DFT results

- YAuSnTe3 (yttrium gold tin telluride) [#62]: r2SCAN+rVV10 shifted to the HSE06 gap refractive index in the long-wavelength limit 3.91, high-frequency dielectric constant 15.3, real refractive index (589 nm) 5.07, optical birefringence (λ → ∞) 0.283, birefringence at 589 nm 0.055, direct absorption edge (α = 1 μm⁻¹) 1.57 eV
- FrNi2Se3 (francium nickel selenide) [#166]: r2SCAN+rVV10 shifted to the HSE06 gap refractive index in the long-wavelength limit 3.33, high-frequency dielectric constant 11.1, real refractive index (589 nm) 3.57, optical birefringence (λ → ∞) 1.080, birefringence at 589 nm 1.164, direct absorption edge (α = 1 μm⁻¹) 1.06 eV
- Li2SrBe4O6 [P4/ncc]: r2SCAN shifted to the HSE06 gap refractive index in the long-wavelength limit 1.69, high-frequency dielectric constant 2.86, real refractive index (589 nm) 1.71, optical birefringence (λ → ∞) 0.002, birefringence at 589 nm 0.002, Abbe number 71
- SrNbF6 (strontium niobium fluoride) [#166]: r2SCAN shifted to the HSE06 gap refractive index in the long-wavelength limit 1.40, high-frequency dielectric constant 1.95, real refractive index (589 nm) 1.43, optical birefringence (λ → ∞) 0.008, birefringence at 589 nm 0.015, direct absorption edge (α = 1 μm⁻¹) 2.38 eV